Ba2RhGa7 (space group No. 115); DFT-r2SCAN; width of hyperbolic range: 0.00 eV; mean interband ε2 from 800 to 2500 nm: 35
CaIrZnIn (space group C2/m); DFT-r2SCAN; width of hyperbolic range: 0.00 eV; mean interband ε2 from 800 to 2500 nm: 33
La3YIn12 (space group P4/mmm); DFT-r2SCAN; width of hyperbolic range: 0.00 eV; mean interband ε2 from 800 to 2500 nm: 38
Ca5Zn4 (space group No. 12); DFT-r2SCAN; width of hyperbolic range: 0.00 eV; mean interband ε2 from 800 to 2500 nm: 36
ZrV2 (space group P63/mmc); DFT-r2SCAN; width of hyperbolic range: 0.00 eV; mean interband ε2 from 800 to 2500 nm: 49
ErHg2 (space group No. 191); DFT-r2SCAN; width of hyperbolic range: 0.00 eV; mean interband ε2 from 800 to 2500 nm: 20
Sc7SiS5 (space group No. 63); DFT-r2SCAN; width of hyperbolic range: 0.00 eV; mean interband ε2 from 800 to 2500 nm: 30
Ti6Ga2As (space group P-62m); DFT-r2SCAN; width of hyperbolic range: 0.00 eV; mean interband ε2 from 800 to 2500 nm: 34
CaAuGaAl (space group No. 38); DFT-r2SCAN; width of hyperbolic range: 0.00 eV; mean interband ε2 from 800 to 2500 nm: 25
Y3Ru2 (space group No. 139); r2SCAN+rVV10; width of hyperbolic range: 0.00 eV; mean interband ε2 from 800 to 2500 nm: 29
TmCd2 (space group P6/mmm); DFT-r2SCAN; width of hyperbolic range: 0.00 eV; mean interband ε2 from 800 to 2500 nm: 17
Hf3Rh2Ga3 (space group No. 189); DFT-r2SCAN; width of hyperbolic range: 0.00 eV; mean interband ε2 from 800 to 2500 nm: 42